We ran r²SCAN-D4/SMD//B3LYP-D4 on F⁻-induced Hf–O bond scission in the HfO2 model cluster Hf(OH)3-OHf(OH)3 in water (6 further explicit waters, etchant at 1 mol/L, a path on which the metal first binds the new group) (remark: this method missed its lab check; the metal has fewer neighbors than in many solids, so may react far more easily than its film; the metal may hold too few waters; ωB97M-V's barriers on metals are below measured ones; forms with a further bridge, which can be much lower, were left out) and found that its largest free energy barrier at 25 °C measured from the reactants or any preceding minimum is 43.0 kJ/mol and its log10 of the pseudo-first-order Eyring rate constant per bond in s⁻¹ at 25 °C and 1 mol/L etchant is 5.3.
When the aqueous cleavage of the Si-O bond of SiF3-OSi(OH)F2 (a cluster model of SiO2) by HF2⁻ (3 further explicit waters, etchant at 1 mol/L, an alternative to the lowest path found, associative path) is calculated with r²SCAN-D4/SMD//B3LYP-D4 (remark: this method missed its lab check; rough, as a constrained structure stands in for a saddle), the largest free energy barrier at 25 °C measured from the reactants or any preceding minimum is 32.8 kJ/mol.
We ran PBE0-D3(BJ)/SMD//B3LYP-D4 on the aqueous-phase scission of the Si-O linkage by H3PO4 in the Si(CH3)F2-OSiH3 cluster representing a low-κ SiCOH dielectric (3 further explicit waters, etchant at 1 mol/L, associative path) (remark: this method missed its lab check) and found that its largest free energy barrier at 25 °C measured from the reactants or any preceding minimum is 62.2 kJ/mol and its log10 of the pseudo-first-order Eyring rate constant per bond in s⁻¹ at 25 °C and 1 mol/L etchant is 1.9.
We ran PBE0-D3(BJ)/SMD//B3LYP-D4 on the aqueous cleavage of the Si-H bond of Si-H at a corner of a ten-atom cage cut from silicon and capped with H, as on a (111) face (a cluster model of silicon) by OH⁻ with N(CH3)4⁺ (3 further explicit waters, etchant at 1 mol/L, its parts already together, an alternative to the lowest path found, associative path) (remark: this method missed its lab check) and found that its largest free energy barrier at 25 °C measured from the reactants or any preceding minimum is 73.5 kJ/mol.
When the aqueous oxidation of the Si-Ge bond of Si(GeH3)(OH)2-GeH3 (a cluster model of SiGe) by H2O2 (6 further explicit waters, etchant at 1 mol/L, multistep oxidation) is calculated with ωB97M-V/C-PCM//B3LYP-D4 (remark: this method missed its lab check; ωB97M-V's barriers for Ge and SiGe are far above those from measured etch rates), the largest free energy barrier at 25 °C measured from the reactants or any preceding minimum is 90.8 kJ/mol and the log10 of the pseudo-first-order Eyring rate constant per bond in s⁻¹ at 25 °C and 1 mol/L etchant is -3.1.
We ran PBE0-D3(BJ)/SMD//B3LYP-D4 on H2SO5 oxidation of the Si–H bond of the Si model cluster Si(SiH3)(OH)2–H in water (3 further explicit waters, etchant at 1 mol/L, its parts already together, multistep oxidation) (remark: this method missed its lab check) and found that its largest free energy barrier at 25 °C measured from the reactants or any preceding minimum is 74.3 kJ/mol and its log10(k_Eyring/s⁻¹) per bond at 25 °C with 1 mol/L pre-associated etchant is -0.2.
When the aqueous cleavage of the Si-N bond of SiF3-NHSiF3 (a cluster model of silicon nitride) by OH⁻ (3 further explicit waters, etchant at 1 mol/L, associative path) is calculated with PBE0-D3(BJ)/SMD//B3LYP-D4 (remark: this method missed its lab check; ωB97M-V's Si-N barriers are far below those from measured etch rates), the largest free energy barrier at 25 °C measured from the reactants or any preceding minimum is 80.5 kJ/mol and the log10 of the pseudo-first-order Eyring rate constant per bond in s⁻¹ at 25 °C and 1 mol/L etchant is -1.3.
When HF attack with Si–N bond breaking at the SiF2-NH site of a SiF2NH(SiH2NH) ring cluster representing silicon nitride in aqueous medium (3 further explicit waters, etchant at 1 mol/L, associative path) is calculated with DLPNO-CCSD(T)/CBS//B3LYP-D4 plus ωB97M-V/SMD solvation (remark: this method missed its lab check; ωB97M-V's Si-N barriers are far below those from measured etch rates), the largest free energy barrier at 25 °C measured from the reactants or any preceding minimum is 39.5 kJ/mol and the log10 of the pseudo-first-order Eyring rate constant per bond in s⁻¹ at 25 °C and 1 mol/L etchant is 5.9.
When the aqueous cleavage of the Si-H bond of SiH2(CH3)-H (a cluster model of hydrogen-rich SiC or SiCO) by F⁻ (3 further explicit waters, etchant at 1 mol/L, an alternative to the lowest path found, associative path) is calculated with DLPNO-CCSD(T)/CBS//B3LYP-D4 plus ωB97M-V/SMD solvation (remark: this method missed its lab check; rough, as a constrained structure stands in for a saddle), the largest free energy barrier at 25 °C measured from the reactants or any preceding minimum is 120.6 kJ/mol.
We ran PBE0-D3(BJ)/SMD//B3LYP-D4 on the aqueous oxidation of the Si-B bond of SiH2(OH)-BH3⁻ (a cluster model of boron-doped silicon) by H2O2 with NH3 (3 further explicit waters, etchant at 1 mol/L, its parts already together, an alternative to the lowest path found, multistep oxidation) (remark: this method missed its lab check) and found that its largest free energy barrier at 25 °C measured from the reactants or any preceding minimum is 99.7 kJ/mol.
When the wet chemical oxidation of the Ge-Se bond in GeSe (cluster model GeH2(OH)-SeGeH3) by aqueous H2O2 (3 further explicit waters, etchant at 1 mol/L, a second alternative to the lowest path found, multistep oxidation) is calculated with PBE0-D3(BJ)/SMD//B3LYP-D4 (remark: this method missed its lab check), the largest free energy barrier at 25 °C measured from the reactants or any preceding minimum is 125.6 kJ/mol.
When H3O⁺-mediated Ge–Si bond hydrolysis in GeH3–SiH3 (SiGe cluster model) in aqueous solution (3 further explicit waters, etchant at 1 mol/L, an alternative to the lowest path found, dissociative path) is calculated with r²SCAN-D4/SMD//B3LYP-D4 (remark: this method missed its lab check; rough, as a constrained structure stands in for a saddle; ωB97M-V's barriers for Ge and SiGe are far above those from measured etch rates), the largest free energy barrier at 25 °C measured from the reactants or any preceding minimum is 195.9 kJ/mol.
We ran LC-ωPBE-D3(BJ)/SMD//B3LYP-D4 on the rupture of the Si–H bond in SiF3-H by hydrolysis in aqueous medium with H3PO4 as promoter (3 further explicit waters, etchant at 1 mol/L, associative path) (remark: this method missed its lab check) and found that its largest free energy barrier at 25 °C measured from the reactants or any preceding minimum is 68.5 kJ/mol and its log10 of the pseudo-first-order Eyring rate constant per bond in s⁻¹ at 25 °C and 1 mol/L etchant is 0.8.
We ran LC-ωPBE-D3(BJ)/SMD//B3LYP-D4 on the aqueous Al(OH)2(H2O)-PH2 + HF reaction (Al–P cleavage, AlP cluster model) (3 further explicit waters, etchant at 1 mol/L, a path on which the metal first binds the new group) (remark: this method missed its lab check; the metal has fewer neighbors than in many solids, so may react far more easily than its film; the metal may hold too few waters; ωB97M-V's barriers on metals are below measured ones) and found that its largest free energy barrier at 25 °C measured from the reactants or any preceding minimum is 36.9 kJ/mol and its log10 of the pseudo-first-order Eyring rate constant per bond in s⁻¹ at 25 °C and 1 mol/L etchant is 6.3.
We ran ωB97M-V/SMD//B3LYP-D4 on OH⁻-mediated Si–N bond breaking with N(CH3)4⁺ participation in the SiCN model compound Si(CH3)(OH)2-NHSiH3 in water (3 further explicit waters, etchant at 1 mol/L, its parts already together, associative path) (remark: this method missed its lab check; ωB97M-V's Si-N barriers are far below those from measured etch rates) and found that its largest free energy barrier at 25 °C measured from the reactants or any preceding minimum is 69.8 kJ/mol and its log10(k_Eyring/s⁻¹) per bond at 25 °C with 1 mol/L pre-associated etchant is 0.6.
When the Si-Sn oxidation reaction of SiH3-SnH3 (a molecular model of SiGeSn) with aqueous peroxyacetic acid (3 further explicit waters, etchant at 1 mol/L, an alternative to the lowest path found, one-step oxidation) is calculated with ωB97M-V/SMD//B3LYP-D4 (remark: this method missed its lab check), the largest free energy barrier at 25 °C measured from the reactants or any preceding minimum is 107.1 kJ/mol.
When the aqueous cleavage of the Al-N bond of Al(NH2)2(NH3)-NHAl(NH2)2(NH3) (a cluster model of AlN) by F⁻ (3 further explicit waters, etchant at 1 mol/L, an alternative to the lowest path found, a path on which the metal first binds the new group) is calculated with LC-ωPBE-D3(BJ)/SMD//B3LYP-D4 (remark: this method missed its lab check; the metal has fewer neighbors than in many solids, so may react far more easily than its film; the metal may hold too few waters; ωB97M-V's barriers on metals are below measured ones; forms with a further bridge, which can be much lower, were left out), the largest free energy barrier at 25 °C measured from the reactants or any preceding minimum is 65.1 kJ/mol.
When the aqueous SiH(GeH3)F-GeH3 + HF reaction (Si–Ge cleavage, SiGe cluster model) (3 further explicit waters, etchant at 1 mol/L, associative path) is calculated with ωB97M-V/C-PCM//B3LYP-D4 (remark: this method missed its lab check; ωB97M-V's barriers for Ge and SiGe are far above those from measured etch rates), the largest free energy barrier at 25 °C measured from the reactants or any preceding minimum is 89.0 kJ/mol and the log10 of the pseudo-first-order Eyring rate constant per bond in s⁻¹ at 25 °C and 1 mol/L etchant is -2.8.
We ran ωB97M-V/SMD//B3LYP-D4 on the aqueous cleavage of the Si-Si bond of SiF3-Si(SiH3)2GeH3 (a cluster model of SiGe) by F⁻ (3 further explicit waters, etchant at 1 mol/L, associative path) (remark: this method missed its lab check; the vibrations don't confirm a saddle) and found that its largest free energy barrier at 25 °C measured from the reactants or any preceding minimum is 41.2 kJ/mol and its log10 of the pseudo-first-order Eyring rate constant per bond in s⁻¹ at 25 °C and 1 mol/L etchant is 5.6.
We ran ωB97M-V/C-PCM//B3LYP-D4 on Si–Ge bond cleavage in Si(OH)F2-GeH3 (a cluster model of SiGe) by OH⁻ in aqueous solution (3 further explicit waters, etchant at 1 mol/L, associative path) (remark: this method missed its lab check; ωB97M-V's barriers for Ge and SiGe are far above those from measured etch rates) and found that its largest free energy barrier at 25 °C measured from the reactants or any preceding minimum is 47.7 kJ/mol and its log10 of the pseudo-first-order Eyring rate constant per bond in s⁻¹ at 25 °C and 1 mol/L etchant is 4.4.
We ran PBE0-D3(BJ)/SMD//B3LYP-D4 on the aqueous reaction of HF with Si(OH)3–NHSiH3 (a molecular model of silicon nitride) to cleave the Si–N linkage (1 further explicit water, etchant at 1 mol/L, associative path) (remark: this method missed its lab check; ωB97M-V's Si-N barriers are far below those from measured etch rates) and found that its largest free energy barrier at 25 °C measured from the reactants or any preceding minimum is 63.7 kJ/mol and its log10 of the pseudo-first-order Eyring rate constant per bond in s⁻¹ at 25 °C and 1 mol/L etchant is 1.6.
We ran ωB97M-V/SMD//B3LYP-D4 on OH⁻-induced rupture of the Ge–Ge bond in the model germanium cluster GeH(GeH3)(OH)-GeH3 in water with N(CH3)4⁺ present (3 further explicit waters, etchant at 1 mol/L, its parts already together, associative path) (remark: this method missed its lab check; ωB97M-V's barriers for Ge and SiGe are far above those from measured etch rates) and found that its largest free energy barrier at 25 °C measured from the reactants or any preceding minimum is 67.1 kJ/mol and its log10(k_Eyring/s⁻¹) per bond at 25 °C with 1 mol/L pre-associated etchant is 1.0.
When the aqueous cleavage of the B-O bond of BF2-OSi(OH)3 (a cluster model of borosilicate glass) by HF with H3PO4 (3 further explicit waters, etchant at 1 mol/L, its parts already together, associative path) is calculated with PBE0-D3(BJ)/SMD//B3LYP-D4 (remark: this method missed its lab check; rough, as its top isn't a saddle), the largest free energy barrier at 25 °C measured from the reactants or any preceding minimum is 86.1 kJ/mol and the log10(k_Eyring/s⁻¹) per bond at 25 °C with 1 mol/L pre-associated etchant is -2.3.
We ran PBE0-D3(BJ)/SMD//B3LYP-D4 on the aqueous oxidation of the Si-H bond of Si-H at a corner of a ten-atom cage cut from silicon and capped with H, as on a (111) face (a cluster model of silicon) by ClO⁻ (3 further explicit waters, etchant at 1 mol/L, an alternative to the lowest path found, one-step oxidation) (remark: this method missed its lab check; only the oxidant's O transfer was searched, and its Cl transfer may be much faster) and found that its largest free energy barrier at 25 °C measured from the reactants or any preceding minimum is 81.3 kJ/mol.
When the aqueous Si(OH)2F-OSiH3 + H3PO4 reaction (Si–O cleavage, SiO2 cluster model) (1 further explicit water, etchant at 1 mol/L, associative path) is calculated with ωB97M-V/C-PCM//B3LYP-D4 (remark: this method missed its lab check), the largest free energy barrier at 25 °C measured from the reactants or any preceding minimum is 60.8 kJ/mol and the log10 of the pseudo-first-order Eyring rate constant per bond in s⁻¹ at 25 °C and 1 mol/L etchant is 2.1.
We ran ωB97M-V/C-PCM//B3LYP-D4 on the aqueous cleavage of the Si-O bond of Si(CH3)2(OH)-OSi(OH)3 (a cluster model of a low-k organosilicate) by two HF (3 further explicit waters, etchant at 1 mol/L, its parts already together, an alternative to the lowest path found, associative path) (remark: this method missed its lab check) and found that its largest free energy barrier at 25 °C measured from the reactants or any preceding minimum is 80.1 kJ/mol.
We ran LC-ωPBE-D3(BJ)/SMD//B3LYP-D4 on the aqueous Si(OSiH3)F2-OSiH3 + H3PO4 reaction (Si–O cleavage, SiO2 cluster model) (2 further explicit waters, etchant at 1 mol/L, associative path) (remark: this method missed its lab check) and found that its largest free energy barrier at 25 °C measured from the reactants or any preceding minimum is 59.7 kJ/mol and its log10 of the pseudo-first-order Eyring rate constant per bond in s⁻¹ at 25 °C and 1 mol/L etchant is 2.3.
We ran ωB97M-V/SMD//B3LYP-D4 on the aqueous cleavage of the Si-O bond of SiF-O at a corner of the cube Si8O12, whose other corners bear H (a cluster model of SiO2) by HF2⁻ (3 further explicit waters, etchant at 1 mol/L, associative path) (remark: this method missed its lab check) and found that its largest free energy barrier at 25 °C measured from the reactants or any preceding minimum is 41.8 kJ/mol, its log10 of the pseudo-first-order Eyring rate constant per bond in s⁻¹ at 25 °C and 1 mol/L etchant is 5.5 and its log_10 of the per-bond second-order Eyring rate constant (M⁻¹ s⁻¹) at 25 °C in the dilute limit is 5.5.
When the Al-O bond-breaking reaction in wet etching of Al silicate by aqueous HCl (cluster model Al(OH)2(H2O)-OSi(OH)3) (3 further explicit waters, etchant at 1 mol/L, its parts already together, a path on which the metal first binds the new group) is calculated with ωB97M-V/C-PCM//B3LYP-D4 (remark: this method missed its lab check; the metal has fewer neighbors than in many solids, so may react far more easily than its film; the metal may hold too few waters; ωB97M-V's barriers on metals are below measured ones; forms with a further bridge, which can be much lower, were left out), the largest free energy barrier at 25 °C measured from the reactants or any preceding minimum is 57.1 kJ/mol and the log10(k_Eyring/s⁻¹) per bond at 25 °C with 1 mol/L pre-associated etchant is 2.8.
When F⁻-induced Ge–Si bond scission in the SiGe model cluster GeH2(SiH3)-SiH3 in water (2 further explicit waters, etchant at 1 mol/L, direct path with no adduct) is calculated with DLPNO-CCSD(T)/CBS//B3LYP-D4 plus ωB97M-V/SMD solvation (remark: this method missed its lab check; ωB97M-V's barriers for Ge and SiGe are far above those from measured etch rates), the largest free energy barrier at 25 °C measured from the reactants or any preceding minimum is 172.4 kJ/mol and the log10 of the pseudo-first-order Eyring rate constant per bond in s⁻¹ at 25 °C and 1 mol/L etchant is -17.4.
We ran PBE0-D3(BJ)/SMD//B3LYP-D4 on the aqueous cleavage of the Si-Ge bond of SiH2(OH)-GeH3 (a cluster model of SiGe) by F⁻ with NH4⁺ (3 further explicit waters, etchant at 1 mol/L, its parts already together, associative path) (remark: this method missed its lab check; ωB97M-V's barriers for Ge and SiGe are far above those from measured etch rates) and found that its largest free energy barrier at 25 °C measured from the reactants or any preceding minimum is 42.6 kJ/mol and its log10(k_Eyring/s⁻¹) per bond at 25 °C with 1 mol/L pre-associated etchant is 5.3.
We ran ωB97M-V/SMD//B3LYP-D4 on Si(OH)3–CH3 + H3O⁺(aq) (Si–C acid hydrolysis, low-k OSG cluster model) (6 further explicit waters, etchant at 1 mol/L, dissociative path) (remark: this method missed its lab check; probably too high, as the hydronium must stay beside the bond) and found that its largest free energy barrier at 25 °C measured from the reactants or any preceding minimum is 172.5 kJ/mol, its log10 of the pseudo-first-order Eyring rate constant per bond in s⁻¹ at 25 °C and 1 mol/L etchant is -17.4 and its log_10 of the per-bond second-order Eyring rate constant (M⁻¹ s⁻¹) at 25 °C in the dilute limit is -17.4.